* As₄Ca₂MgMn₄O₄Sm₂ (I4/mmm): r²SCAN lattice mismatch strain on Fe(001) (best symmetry-preserving match) 0.9 %, smallest commensurate supercell area on Fe(001) with at most 2% strain 16 Å², in-plane strain for the best simple symmetry-conserving match to the iron (001) substrate 0.9 %, misfit strain for the best simple lattice match to Fe(001) 0.9 %